First-principles data

## β-ZrF4(100) decorated with a single ZrF4 unit, reaction Zr* + 4 F* + DME(g) → ZrF4(DME)(g) (DME = 1,2-dimethoxyethane) at the added Zr atom (originally bonded to 6 F), periodic surface cell, 1.54 nm² in area
r2SCAN+rVV10 results
remark: not checked against measurements
ΔE_rxn per atom removed (overall reaction): 0.60 eV

## Al2O3 (amorphous, bare surface), surface O atom (bonded to 2 Al, and to Ga of the adsorbate; 0.2 Å below the adsorbate-free surface's top heavy atom) beside reacted GaMe3 (split into C2H6Ga (on O) and CH3 (on Al)), surface coverage 0.90 nm⁻²
r2SCAN+rVV10 results
remark: one small patch, and a learned potential made the glass; other products may be lower
min. O-Al bond distance: 1.79 angstrom
d_max(O–Al): 1.83 angstrom
distance from surface O to the bonded Ga atom of the adsorbate: 1.92 angstrom

## Si0.5Ge0.5(100)-(2×1) with one F per dimer atom, etch step F2(g) → F (on a further Ge) + F (on a further Si), with the surface's Ge-Si parted (the first reaction of F2 near the Si-Ge back bond of (*Ge)SiF3; once the site has reacted with 2 F2), near the site: one Ge atom starts bonded to Si at 2.36, Ge at 2.43, Ge at 2.44, Ge at 2.45 Å, 1.22 nm² cell
transition-state theory on HSE06-D3(BJ)//r2SCAN+rVV10 with a ωB97M-V cluster correction results
remark: r2SCAN+rVV10 missed its lab check on barriers; another bond may react more easily; one random arrangement of the alloy; the saddle may be that of another motion
log10 of the gas-surface reaction rate per open site in s⁻¹ at 1 Torr and 25 °C, gas phase as the initial state: 2.5
log10 of the gas-surface reaction rate per open site in s⁻¹ at 1 Torr and 250 °C, gas phase as the initial state: 2.9
log10 of the gas-surface reaction rate per open site in s⁻¹ at 1 Torr and 600 °C, gas phase as the initial state: 3.2

## zinc-blende GaAs (F-43m), N on As's site next to O on As's site, charge +1, Cs symmetry, local vibrational mode: the highest of 6, mainly a stretch of Ga-N
PBEsol at r2SCAN's lattice results
harmonic vibrational frequency (64-site supercell, single k-point): 497 1/cm

## a 3-atom Fe cluster on bare RuO2(110), lowest form found, unreacted with the surface
PBEsol results
remark: the same calculation in r2SCAN+rVV10 missed its lab check; rests on an intact structure that is metastable against reacting with the surface; the slab's magnetism may be an artefact
E_b = [n E_adatom/slab − E_cluster/slab − (n − 1) E_slab]/n: 0.40 eV
dissociation energy for loss of one atom as an isolated adatom: 0.72 eV
per-atom energy with the bulk metal as zero: 0.96 eV
average binding energy per atom of the supported cluster, free-atom reference (positive = bound): 4.70 eV

## clean Ti(0001), ordered monolayer of the carboxylic acid C9H18O2 (R-COOH → RCOO* + ½ H2, R = octyl), molecules packed at 3.85 per nm², 2 to a cell
rev-vdW-DF2 results
remark: this kind of calculation missed its lab check; r2SCAN+rVV10's magnetism here may be an artefact; a carboxylate has bent over, and binds through its carbon too; without spin, though the layer may be magnetic
adlayer thickness from the outermost atom of the uncoated surface to that of the adsorbates, disregarding hydrogen: 9.1 angstrom

## polar orthorhombic (Pca21) HfO2 with Lu on 6.25% of the cation sites and compensating vacancies on 1.56% of the O sites, (001) film at -2% biaxial strain, one quasi-random Hf30Lu2O63 cell, uniform polarization reversal with oxygen crossing the cation planes, through Pbcm
HSE06 on r2SCAN+rVV10 geometries results
remark: not checked against measurements
polarization switching barrier: 167.2 meV per formula unit

## alpha-Ge, (Vac_Ge + Si_Ge) complex, total magnetization (μB): 2 for q = -2, 1 for q = -3
DD-r2SCAN results
remark: the spin is unsure; the pair isn't bound at some charges; depends on the cell's size; such values missed their lab check
E_em^vert (e⁻ capture, initial q = -2): 0.08 eV
E_abs for electron photoemission to the conduction band from q = -3 (vertical): 0.20 eV
vertical transition energy for radiative hole capture, initial charge state -3: 0.50 eV
E_opt (vertical), hole photoionization to the valence band from charge -2: 0.62 eV

## am-In2O3, In atom (bonded to 5 O at 2.05 to 2.28 Å) (the lower in coupling of 2 such), quenched sample no. 5, free of defects
r2SCAN with semicore states results
remark: such values missed their lab check, which had only other elements; a learned potential made the glass
indium-115 quadrupolar coupling C_Q: -161 MHz

## gas-phase protonolysis CpIn + CH3CH2OH → In(CH3CH2O) + CpH
PW6B95-D3(BJ)//ωB97X-D3(BJ) results
remark: the same calculation in ωB97M-V missed its lab check on activation energies; the saddle lies below the separated products
enthalpy of activation at 298 K (singlet pathway, from separated reactants): 66.2 kJ mol⁻¹

## gaseous SnH3I, name: trihydridoiodotin
G0W0@ωB97X-D3(BJ)//ωB97X-D3(BJ) results
remark: not checked against measurements
ionisation energy of occupied level 2, counted from the highest, degenerate levels grouped: 11.4 eV
ionisation energy of occupied level 3, counted from the highest, degenerate levels grouped: 12.5 eV
ionisation energy of occupied level 4, counted from the highest, degenerate levels grouped: 17.3 eV
ionisation energy of occupied level 5, counted from the highest, degenerate levels grouped: 21.1 eV

## clean Cu(110), band of the antisymmetric deformation of CH3 bonded to Si (mixed with the umbrella of CH3 bonded to N; 6 modes per cell) at the reacting site after the step SiMe3(NMe2) → SiMe3* + NMe2*, computational cell 1.1 nm² in area
r2SCAN+rVV10 results
remark: such values missed their lab check in r2SCAN+rVV10; the product may have lower forms
harmonic band position averaged over modes with intensities as weights: 1430 1/cm
harmonic wavenumber after deuteration (H → D): 1034 1/cm